Task: estimate the r2SCAN+rVV10 result for a lone Ru adatom on 3% biaxially compressed Ir(111).
Answer: nearest-neighbor Ir distance at the lowest-energy site 2.48 angstrom, adsorption height at the most stable site, measured from the clean surface's topmost atom 1.99 angstrom, net Bader charge at the lowest-energy adsorption site 0.37 e, adatom spin moment magnitude (Hirshfeld) at the preferred adsorption site 2.38 μ_B and relative energy of the hcp site with respect to the fcc site -0.005 eV